First-principles data

Calculations on an In atom (bonded to 5 O; 3.77 Å from the defect) at an O vacancy holding two H (charge 0; as two H on metals; the missing O was bonded to 2 In, 1 Ga and 1 Zn; nearest metals In at 2.0 Å, Ga at 2.3 Å, In at 2.5 Å, Zn at 2.5 Å and Zn at 3.4 Å) in InGaZnO₄ (amorphous, low density, 4.75 g/cm³) with HSE06 on r2SCAN geometries (remark: such values missed their lab check, which had only other elements; a learned potential made the glass) yield a ¹¹⁵In nuclear quadrupole coupling constant (C_Q) of -159 MHz.